Simulation summary

With r²SCAN, we obtain for trigonal TaV<sub>4</sub>CN<sub>4</sub> [P3m1] a crystal density of 8.232 g/cm^3, an average nearest-neighbor distance ⟨d<sub>NN</sub>⟩ of 2.086 angstrom, a lattice parameter along the a axis of 2.803 angstrom, a length of lattice vector c of 13.43 angstrom and an average distance from the V site to its 6 nearest neighbors of 2.084 angstrom.
Calculations on ZnGa3Si4 [Imm2] with PET-OMAD-S (machine-learned potential) yield a lowest optical phonon frequency at Γ (imaginary shown as negative) of 21.66 1/cm.
With MS-B86bl, we obtain for hexagonal ZrNbVN<sub>3</sub> [P6<sub>3</sub>22] a formation energy from the elements of -0.96 eV atom⁻¹.
Calculations on rhombohedral Na<sub>2</sub>GeTeO<sub>6</sub> [R-3] with CAM-B3LYP+SOC yield a lowest optical phonon frequency at Γ (imaginary shown as negative) of 90.29 1/cm.
With CHGNet 0.3.0 (machine-learned potential), we obtain for orthorhombic VS (vanadium monosulfide) [Pnma] (biaxially strained by -0.5% in the (001) plane) a strain energy E<sub>s</sub> of 0.508 meV atom⁻¹ and an average in-plane normal stress (+ tensile, − compressive) of -1.089 GPa.
With r²SCAN, we obtain for trigonal Al<sub>2</sub>PAs [P3m1] (biaxially strained by +1.2% in the (0001) plane) a cell volume per atom of 22.1 A^3/atom.
With CHGNet 0.3.0 (machine-learned potential), we obtain for La2Sc3P4As [Imm2] (+1.6% biaxial strain in the (010) plane) a cell volume per atom of 23.4 A^3/atom.
With PBEsol+D3(BJ), we obtain for rhombohedral Ba<sub>2</sub>MgB<sub>2</sub>O<sub>6</sub> [R-3m] a computed VBM–CBM gap of 4.71 eV.
Calculations on cubic Co<sub>3</sub>Si [Pm-3m] (biaxially strained by +1.5% in the (111) plane) with HISS yield a computed VBM–CBM gap of 0.00 eV. Experiment gives unstrained Co3Si (phase not stated) a band gap of 0 eV (metallic, no gap).
With r²SCAN, we obtain for orthorhombic Ti<sub>2</sub>WAl<sub>9</sub> [Fmmm] a formation energy from the elements of -0.38 eV atom⁻¹.
Calculations on trigonal TiSi<sub>2</sub>C<sub>3</sub> [P3m1] (under 20 GPa pressure) with r²SCAN yield a (V − V<sub>0</sub>)/V<sub>0</sub> of -8.079 %.
Calculations on FeAu5 [Cmmm] with PET-OMat-S (machine-learned potential) yield a lowest optical phonon frequency at Γ (imaginary shown as negative) of 57.70 1/cm.
With revPBE0+SOC, we obtain for rhombohedral Pb<sub>2</sub>Hg<sub>2</sub>STe<sub>3</sub> [R3m] a computed VBM–CBM gap of 0.58 eV.
Calculations on monoclinic Zn<sub>3</sub>Si<sub>2</sub>GeP<sub>6</sub> [C2] with r2SCAN+SOC yield a cell volume per atom of 19.2 A^3/atom.
With MACE-MPA-0 (machine-learned potential), we obtain for monoclinic In<sub>3</sub>Ga<sub>2</sub>P<sub>2</sub>Sb<sub>3</sub> [C2] (biaxially strained by -1.6% in the (010) plane) a cell volume per atom of 28.9 A^3/atom.
With M06-SX, we obtain for RbKZn2As2 [P-3m1] (on the lattice of RbKZn2P2) a computed direct gap E<sub>g</sub>,dir of 1.134 eV.
With TASK, we obtain for rhombohedral HgIn<sub>4</sub>P<sub>4</sub>S [R3m] a hole conductivity effective mass (directional harmonic mean) of 0.234 m₀.
Calculations on HfTaCu [I4mm] with TM (remark: doubtful: it includes the strain energy of another functional's geometry) yield a formation energy from the elements of 0.05 eV atom⁻¹.
Calculations on Hg2PbSSe2 [P3m1] with PET-MAD-S 1.6 (machine-learned potential) (remark: without LO-TO splitting) yield an ω<sub>max</sub>(Γ) of 261 1/cm.
Calculations on orthorhombic Sc<sub>2</sub>Se<sub>3</sub> (scandium(III) selenide) [Immm] (+1% uniaxial deformation along [010]) with GGA-PBEsol yield a cell volume per atom of 23.6 A^3/atom.
Calculations on hexagonal Zr<sub>3</sub>CoNi<sub>2</sub>Al<sub>3</sub> [P-62m] with PET-OMat-S (machine-learned potential) (remark: without LO-TO splitting) yield an ω<sub>max</sub>(Γ) of 324 1/cm.
With r²SCAN, we obtain for rhombohedral LaScSbTe [R3m] a crystal density of 6.005 g/cm^3, an average nearest-neighbor distance ⟨d<sub>NN</sub>⟩ of 3.027 angstrom, a lattice parameter along the a axis of 4.383 angstrom, a length of lattice vector c of 21.61 angstrom and an average distance from the Sc site to its 6 nearest neighbors of 2.990 angstrom.
With GGA-PBEsol, we obtain for Sn7S2Se2Te3 [C2/m] (remark: without LO-TO splitting) an ω<sub>max</sub>(Γ) of 178 1/cm.
Calculations on CsRb2CeCl6 [R3] with PBE0 yield a magnetization M of 0.10 μ_B/atom.